1. Fe₃Co₆NiPd₅ [Cm]: DFT-PBEsol theoretical density 10.07 g/cm3, mean nearest-neighbor separation 2.470 Å, unit-cell parameter a 4.510 Å, unit-cell parameter b 7.803 Å, c lattice constant 10.55 Å, interaxial angle β in the conventional cell 99.05 degrees
2. A15 Ta₃Au [Pm-3n], Nb_Au, 1/8 substitution: r²SCAN+SOC substitution energy -0.33 eV